First-principles data

Formula	Symmetry	Functional	Hole effective mass (harmonic mean over directions) [mₑ]
lead metaantimonate	P-31m	DFT (r2SCAN)	0.678